First-principles data

Within PBEsol + defect scattering theory, interstitial N next to a vacancy of Ta in Ta in Im-3m is found to have a residual resistivity per atomic percent in the dilute limit of 8.34 μΩ cm per at.%.
Within r²SCAN, H interstitial near the interfaces of HfO2 on SiO2 on Si(110) (1.8 Å into the amorphous SiO2 from interface 1, the upper (110) face of Si against SiO2, bonded to 1 O at charge +1, bonded to 1 Hf + 1 Si at charge -1, Fermi level at the VBM of Si, against H2 molecules) (remark: one site in one model; the H stays a proton, with its electrons on the stack's own atoms; not checked against measurements) is found to have a defect formation energy E_f for q = 0 of 1.43 eV.
Interstitial F in C in Fd-3m (charge -1, no free-carrier scattering, 1e20 defects/cm³) was studied in r²SCAN + T-matrix and Boltzmann transport (remark: this method missed its lab check on dopants that give free carriers; may not be converged in the phonon mesh; rough, as an atom is too loosely held to be harmonic), where its κL (300 K, massless defect, IFC perturbation only) equals 630 W m-1 K-1.
the H-transfer step from adsorbed CH2C to the Ir(100) surface, CH2C* → CHC* + H* was studied in r²SCAN+rVV10//rev-vdW-DF2 (remark: not checked against measurements), where its reaction energy for separately adsorbed reactants and products equals -0.43 eV.
Cl_i defect in amorphous In-Zn oxide, cation ratio In:Zn = 1:5 (site-averaged, EF at the CBM, relative to ½Cl2) was studied in HSE06 (remark: a learned potential made the glass; not checked against measurements), where its E^f (q = -1) equals -0.64 eV.
Ti at an interstitial site near the interface between (001)-oriented silicon and its SiO2 overlayer in model 2 (1.0 Å into the Si from interface 1, bonded to 3 O + 1 Si at charge +2, bonded to 3 O + 1 Si at charge -1) was studied in r²SCAN (remark: one site in one model; not converged with the cell's size), where its effective Hubbard correlation energy U of the defect at charge +1 equals 1.26 eV.
Within r²SCAN-D4/SMD//B3LYP-D4, the breaking of the Si-Ge bond in a cluster model of SiGe, SiH2(OH)-GeH3, on reaction with NH2O⁻ in the aqueous phase (associative pathway, 3 additional explicit waters, etchant concentration 1 mol/L) (remark: this method missed its lab check) is found to have a relative Gibbs energy of the pre-reactive complex (25 °C, separated reactants as zero) of -19.1 kJ/mol, a Gibbs free energy difference ΔG at 25 °C of transition state 1 (Si-O formation accompanied by H transfer) with respect to the sum of the isolated reactants of 11.8 kJ/mol, a free-energy difference at 25 °C (first intermediate, an adduct, minus separated reactants) of -12.0 kJ/mol, a ΔG(isolated reactants → transition state 2) for cleavage of the Si–Ge bond at 25 °C of -4.8 kJ/mol, a ΔG of the second intermediate vs. separated reactants (bond broken, new group bound to the center, 25 °C) of -27.4 kJ/mol and a Gibbs free energy change at 25 °C from the isolated reactants to the third transition state (transfer of hydrogen) of -23.6 kJ/mol.
an additional O atom in a-Zr41Si11N48 (mean across supercells, quantum tunneling not included) was studied in RPBE + harmonic transition-state theory on rescaled r²SCAN geometries and vibrations (remark: not checked against measurements; a most stable site has a host atom moved to another place, and a lower one may have been missed; the glass itself settled at a site, which makes this unsure; leaves out a cell with no converged saddle; for H in metallic glasses such barriers are mostly above the measured ones; a learned potential made the glass; may be off by several orders of magnitude), where its log₁₀ D (D in m²/s) at 25 °C equals -46.9, its log₁₀ D (D in m²/s) at 100 °C equals -38.7 and its log₁₀ D (D in m²/s) at 400 °C equals -24.4.
ring adsorbate cyclo[CH2CH2CHCHCH] on θ-CuAl2(101) (Al/Cu-terminated) was studied in RPBE//rev-vdW-DF2 (remark: the same calculation in rev-vdW-DF2 missed its lab check), where its formation energy referenced to gas-phase CH4 and H2 equals 6.15 eV.
the gas-phase protolysis Rh(cod)Cp + HBr → Rh(cod)Br + CpH (cod: 1,5-cyclooctadiene) was studied in transition-state theory with Eckart tunneling on r²SCAN-D4//ωB97X-D3(BJ) (remark: the same calculation in ωB97M-V missed its lab check on rates), where its log10(k∞/cm³ molecule⁻¹ s⁻¹) at 100 °C equals -19.3, its log10(k∞/cm³ molecule⁻¹ s⁻¹) at 200 °C equals -18.1, its log10(k∞/cm³ molecule⁻¹ s⁻¹) at 300 °C equals -17.4 and its log10(k∞/cm³ molecule⁻¹ s⁻¹) at 400 °C equals -16.8.
Within HSE06, Si_Hf near the a-HfO2/a-In3GaZn2O8 interface (distance to interface 1 = 2.5 Å, in a-HfO2, O coordination number 8) (remark: one site in one model; involves a charge at which the stack's own anions bond to each other; not converged with the cell's size; this method missed its lab check) is found to have a (+2/0) charge transition level above the a-In3GaZn2O8 VBM of 1.08 eV, a depth of the (+2/0) defect level below the conduction band edge of amorphous In3GaZn2O8 of 1.18 eV, a (+2/0) charge transition level above the a-HfO2 VBM of 1.52 eV and a depth of the (+2/0) defect level below the conduction band edge of amorphous HfO2 of 4.03 eV.
t-phase HfO2 (space group P42/nmc) with 6.25 cation% La and 6.25 cation% P (relaxed lattice parameters and positions (zero stress), one Hf28La2P2O64 SQS, no configurational averaging) was studied in HSE06 on r²SCAN+rVV10 geometries (remark: not checked against measurements; the polar phase is strongly distorted; the tetragonal cell is distorted, and is tetragonal only on average), where its highest occupied level relative to that of the polar Pca2_1 phase, aligned at the anions equals -0.10 eV and its conduction-band offset relative to the polar Pca21 phase (anion-aligned) equals 0.17 eV.
CHCCCHCO(ads) on Rh(100) was studied in optB88-vdW//rev-vdW-DF2 (remark: the same calculation in rev-vdW-DF2 missed its lab check), where its formation energy taking CH4(g), H2O(g) and H2(g) as reference states equals 5.40 eV.
the aqueous cleavage of the Si-O bond of Si(C(CH3)3)(CH3)2-OSiH3 (a cluster model of a silylated oxide or low-k film) by HF (3 additional explicit water molecules, 1 M etchant, direct pathway without adduct formation) was studied in ωB97M-V/SMD//B3LYP-D4 (remark: this method missed its lab check), where its relative Gibbs energy of the pre-reactive complex (25 °C, separated reactants as zero) equals 25.5 kJ/mol, its ΔG‡ relative to separated reactants (Si–F forming, Si–O breaking, 4 H transfers, 25 °C) equals 118.4 kJ/mol and its Gibbs free energy of the product complex relative to the separated reactants at 25 °C equals 11.5 kJ/mol.
Within r²SCAN+rVV10, the Mo/o-ZrO2/Mo stack in short circuit ((001)-oriented Pca2_1 film, (110)-oriented metal) (8 cation planes thick, bcc Mo strained to fit the film, abrupt single-domain model, polarization counted from cubic fluorite, with 1/2 O added and 1/2 H added for each outermost cation at its top interface, polarized away from the top interface) (remark: not checked against measurements) is found to have a through-thickness electric field in the film (positive along P, negative against it) of 0.7 MV/cm.
H diffusion along the coincidence interface of W(001) with TiN(001) (8:9 surface unit cells, twist angle 45°, in-plane strain in TiN of -0.2% and -0.2%) was studied in RPBE (remark: the same calculation in r2SCAN missed its lab check; an idealized interface), where its barrier to interstitial diffusion of H along [010] equals 0.49 eV and its barrier to interstitial diffusion of H along [-100] equals 0.49 eV.
Within RPBE, diffusion of niobium in bulk ruthenium (remark: the same calculation in r2SCAN missed its lab check) is found to have an energy difference between substitutional Nb and the most stable state of Nb there of 0.00 eV and an energy of the Nb_Ru–V_Ru pair relative to the most stable Nb state there of 2.54 eV.
La on Ta's site in amorphous Ru37Ta37N26 (mean over sites) was studied in PBEsol on r²SCAN geometries (remark: not checked against measurements; a learned potential made the glass; some hops don't start from their lowest state; only 1 site gave a value; sites were chosen for an easy hop of the host's atom), where its binding energy to a neighboring Ta vacancy (positive = attractive) equals 0.33 eV, its ΔE‡ for the hop into a neighboring Ta vacancy equals 0.38 eV and its vacancy-hop activation energy relative to Ta self-diffusion (migration barrier difference minus binding energy) equals -1.38 eV.
The reaction O-Ga(NMe2)2* + H → O-Ga(NMe2)* + HNMe2 (ligand's removal by a hydrogen atom; following O-H* + Ga(NMe2)3 → O-Ga(NMe2)2* + HNMe2; the grafted Ga is bonded to one O and one OH of the surface) on α-cristobalite SiO2(101) terminated by 4.9 non-geminal single silanol groups per nm² (periodic surface cell, 1.63 nm²) was studied in RPBE//r²SCAN+rVV10 (remark: not checked against measurements), where its binding energy before reaction (negative if bound) equals 0.10 eV, its E_rxn (separated products vs. separated reactants) equals -1.58 eV, its ΔE_rxn from the separated reactants to the adsorbed products, prior to desorption equals -1.89 eV and its desorption energy of the gas-phase product equals 0.31 eV.
The N_O defect in monoclinic zirconia in P2_1/c, monoclinic (3-fold Zr-coordinated O site, mean distance 2.09 Å, total magnetic moment 1 μB for q = +2 and 0 μB for q = +1, metastable configuration for q = +1) was studied in r²SCAN (remark: it has rearranged away from the named sites; one charge is never the lowest (negative U); such barriers missed their lab check, and real ones can be far lower), where its classical electron capture barrier at charge +2 from the configuration coordinate diagram equals 1.26 eV and its Marcus activation energy for electron capture by the defect in charge state +2 equals 0.36 eV.
Within HSE06 on r²SCAN geometries, a Zn atom (bonded to 4 O at 1.94 to 2.04 Å) in a-InGaZnO (In:Ga:Zn = 1:3:6) (defect-free quenched configuration #5) (remark: such values missed their lab check; a learned potential made the glass; the sign means little, as η is near 1) is found to have a ⁶⁷Zn quadrupolar coupling constant C_Q of -18.7 MHz.
Within rev-vdW-DF2, SiHCl3 coadsorbed with a pre-existing Cp adlayer (1.9 per nm²) on Co/Si-terminated CoSi(100) (cell cross-section 1.56 nm^2) is found to have a shortest Cl-Co distance (adsorbate Cl, surface Co) of 2.43 Å, a longest intra-adsorbate Cl-Si bond length of 2.09 Å and an intra-adsorbate Si–H bond length of 1.48 Å.
Within ωB97M-V/SMD//B3LYP-D4, the aqueous cleavage of the Si-Br bond of Si(SiH3)3-Br (a cluster model of silicon after a halogen's etch) by HF2⁻ (3 further explicit waters, etchant at 1 mol/L, associative path) (remark: this method missed its lab check; rough, as its top isn't a saddle) is found to have a ΔG‡ at 25 °C (maximum rise in G from the reactants or any prior minimum) of 16.5 kJ/mol, a log10(k_Eyring/s⁻¹) per bond at 25 °C with 1 mol/L etchant of 9.9 and a log10 k_Eyring (second order, per bond, k in L mol⁻¹ s⁻¹, dilute limit, 25 °C) of 9.9.
Ca on Ga's site next to In on Ga's site in β-Ga2O3 in C2/m (charge +1, spin 1, on the Ga site with 6 O at a mean 2.00 Å and the Ga site with 6 O at a mean 2.00 Å, about C1 symmetry, nucleus: Ga with 6 O at 1.93 to 2.07 Å, 5.26 Å from the atom with the most spin) was studied in HSE06 (remark: the isotropic part lacks core polarization), where its ⁶⁹Ga isotropic hyperfine coupling equals -22.4 MHz and its ⁶⁹Ga anisotropic hyperfine parameter b (A∥ = a + 2b) equals -0.31 MHz.
The As_O defect in indium gallium zinc oxide in R3m, rhombohedral (ordered model, O site with 1 Ga and 3 Zn neighbors, q = -1, without phonon-carrier scattering, isotropic average) was studied in HSE06 (partly with r²SCAN force constants) + T-matrix and Boltzmann transport (remark: the same calculation in r2SCAN missed its lab check on dopants that give free carriers; the defect's scattering is probably a little low; the change in the bonds probably reaches beyond the atoms calculated; the real, disordered material conducts heat much less well), where its number density of defects degrading the 300 K lattice thermal conductivity by 10% equals 1.5e+19 cm^-3 and its number density of defects degrading the 300 K lattice thermal conductivity by 50% equals 4.2e+20 cm^-3.
Within r²SCAN+rVV10//rev-vdW-DF2, the net reaction Co(CH2CHCH2)(CO)3(g) + 3O3(g) = Co(s) + 6CO2(g) + (5/2)H2(g) (remark: this method missed its lab check, putting depositions too far uphill) is found to have an electronic reaction energy ΔEr of -24.25 eV, a free energy change of the reaction at 200 °C, 1 bar of each gas of -26.95 eV, a free energy change of the reaction at 300 °C, 1 bar of each gas of -27.45 eV and a free energy change of the reaction at 400 °C, 1 bar of each gas of -27.96 eV.
CH3C(CH2)N* → CH3C(CH)N* + H* on the Ni/Si-terminated NiSi(010) surface (lattice parameters b < a < c) was studied in rev-vdW-DF2, where its carbon-hydrogen distance in the activated complex (bond being broken) equals 1.80 Å, its abs(ν_imag) at the TS, rigid slab equals 795 cm^-1, its net atomic Bader charges summed over the adsorbate in the transition state equals -1.57 e and its ZPE correction to Ea,fwd equals -0.16 eV.
Within RPBE on PBEsol geometries, Pd on Au's site at the 1/2⟨110⟩ 60° dislocation in Au in Fm-3m (Burgers vector 1/2⟨110⟩, line along ⟨110⟩, glide plane (111), one defect per 8.7 Å of line) (remark: the same calculation in r2SCAN missed its lab check in other metals; only the best place tried, as it's hardly bound or is repelled) is found to have a defect–dislocation interaction energy, with attraction counted as positive of 0.02 eV.
Within transition-state theory with Eckart tunneling on PW6B95-D3(BJ)//ωB97X-D3(BJ), the protonolysis reaction Al(CH3)(NH2)Cl(g) + NH3(g) → Al(NH2)2Cl(g) + CH4(g) (remark: the same calculation in ωB97M-V missed its lab check on rates) is found to have a log10(k∞/cm³ molecule⁻¹ s⁻¹) at 100 °C of -18.1, a log10(k∞/cm³ molecule⁻¹ s⁻¹) at 200 °C of -17.1, a log10(k∞/cm³ molecule⁻¹ s⁻¹) at 300 °C of -16.4 and a log10(k∞/cm³ molecule⁻¹ s⁻¹) at 400 °C of -15.9.
Within HSE06 on r²SCAN+rVV10 geometries, polar orthorhombic (Pca21) HfO2 with Al on 6.25% of the cation sites and Mo on 3.12% of the cation sites (stress-free, one quasi-random Hf29Al2MoO64 cell, uniform polarization reversal with oxygen crossing the cation planes, through Pbcm) is found to have a calculated band-gap energy (at the transition state) of 3.22 eV.
Within r²SCAN+rVV10, the etch step (*N)(*O)2SiF + HCl(g) → (*N)(*O)SiClF + *OH (HCl breaking the Si-O back bond) on amorphous Si2N2O terminated with 1.7 NH2, 3.4 OH and 3.4 NH groups per nm² (reacting Si (pre-reaction bonds Si–F 1.59, Si–O 1.62/1.62, Si–N 1.70 Å), 1.62 Å bond broken, 1.18 nm² slab cell) (remark: its edge-sharing tetrahedra may be unusually reactive; one patch of a glass that a learned potential made; one site of one small amorphous model; the surface is metastable, as it has a lower form) is found to have a final-state length of the newly formed Si–Cl bond of 2.06 Å and a final-state length of the newly formed O–H bond of 0.97 Å.
The reaction Zr* + 4 F* + 4 SiI4(g) → ZrI4(g) + 4 SiFI3(g) at the added Zr atom (originally bonded to 6 F) on β-ZrF4(100) with one added ZrF4 unit (1.54 nm² cell) was studied in RPBE//r²SCAN+rVV10 (remark: r2SCAN+rVV10 missed its lab check on which materials etch), where its overall energy of reaction per atom etched equals -0.74 eV.